Simulation summary

(100) HfNb4N5 surface (space group I4/m, #87), slab thickness = 3.5 Å by HISS (remark: doubtful: it includes the strain energy of another functional's geometry) => E_surf 1.77 J/m2
(110) CaLaCuGa surface (space group F-43m, #216), slab thickness = 5.1 Å by HSE (remark: doubtful: it includes the strain energy of another functional's geometry) => E_surf 0.77 J/m2